V2In (I4/mmm) was studied in r²SCAN, where its states at the Fermi level per eV per atom of its element (V 3d) equals 1.49, its states at the Fermi level per eV per atom of its element (In 5s) equals 0.027 and its states at the Fermi level per eV per atom of its element (In 5p) equals 0.18.

Within r²SCAN, monoclinic Zr₃RuGa₃ (#12) is found to have a states at the Fermi level per eV per atom of its element (Zr 4d) of 0.90, a states at the Fermi level per eV per atom of its element (Ru 4d) of 0.82, a states at the Fermi level per eV per atom of its element (Ga 4s) of 0.017 and a states at the Fermi level per eV per atom of its element (Ga 4p) of 0.26.

Within r²SCAN, triclinic Mg₄Ag₂In₃ (#2) is found to have a states at the Fermi level per eV per atom of its element (Ag 4d) of 0.045, a states at the Fermi level per eV per atom of its element (In 5s) of 0.10 and a states at the Fermi level per eV per atom of its element (In 5p) of 0.45.

Within r²SCAN, tetragonal La₂Pd₄Sn₃Bi (#115) is found to have a states at the Fermi level per eV per atom of its element (Bi 6p) of 0.32.

cubic HfNbRu₂ (#225) was studied in r²SCAN, where its states at the Fermi level per eV per atom of its element (Hf 5d) equals 0.35, its states at the Fermi level per eV per atom of its element (Nb 4d) equals 0.97 and its states at the Fermi level per eV per atom of its element (Ru 4d) equals 0.82.

tetragonal Hf₂TiAgN (#123) was studied in r²SCAN, where its states at the Fermi level per eV per atom of its element (Hf 5d) equals 0.49, its states at the Fermi level per eV per atom of its element (Ti 3d) equals 0.70, its states at the Fermi level per eV per atom of its element (Ag 4d) equals 0.088 and its states at the Fermi level per eV per atom of its element (N 2p) equals 0.036.

Within r²SCAN, monoclinic Fe₂Ni (#12) is found to have a states at the Fermi level per eV per atom of its element (Fe 3d) of 0.43 and a states at the Fermi level per eV per atom of its element (Ni 3d) of 0.59.

Within r²SCAN, Sc6SiP2Se3 (C2/m) is found to have a states at the Fermi level per eV per atom of its element (Sc 3d) of 0.56, a states at the Fermi level per eV per atom of its element (Si 3p) of 0.10, a states at the Fermi level per eV per atom of its element (P 3p) of 0.052 and a states at the Fermi level per eV per atom of its element (Se 4p) of 0.064.

monoclinic MnCr₂Te₆ (#12) was studied in r2SCAN+rVV10, where its states at the Fermi level per eV per atom of its element (Mn 3d) equals 0.14, its states at the Fermi level per eV per atom of its element (Cr 3d) equals 0.23, its states at the Fermi level per eV per atom of its element (Te 5s) equals 0.009 and its states at the Fermi level per eV per atom of its element (Te 5p) equals 0.38.

orthorhombic MgRh₅ (#65) was studied in r²SCAN, where its states at the Fermi level per eV per atom of its element (Rh 4d) equals 1.37.

V4AuZnC2 (P-6m2) was studied in r²SCAN, where its states at the Fermi level per eV per atom of its element (V 3d) equals 0.82, its states at the Fermi level per eV per atom of its element (Au 5d) equals 0.083, its states at the Fermi level per eV per atom of its element (Zn 3d) equals 0.013 and its states at the Fermi level per eV per atom of its element (C 2p) equals 0.027.

Within r2SCAN+rVV10, BaRhAuSb2 (P4/nmm) is found to have a states at the Fermi level per eV per atom of its element (Ba 5d) of 0.29, a states at the Fermi level per eV per atom of its element (Rh 4d) of 0.50, a states at the Fermi level per eV per atom of its element (Au 5d) of 0.10, a states at the Fermi level per eV per atom of its element (Sb 5s) of 0.047 and a states at the Fermi level per eV per atom of its element (Sb 5p) of 0.42.